| Formula | Symmetry | Functional | Elastic constant C13 [GPa] | Elastic constant C33 [GPa] | Elastic constant C44 [GPa] | Largest spin moment on one atom [μB] | Poisson's ratio (Hill average) | Longitudinal speed of sound in a polycrystal [km/s] |
|---|---|---|---|---|---|---|---|---|
| Co₂RuScC | P4/mmm, No. 123 | DFT (r2SCAN) | 106.4 | 478.9 | 104.8 | 1.012 | 0.280 | 6.653 |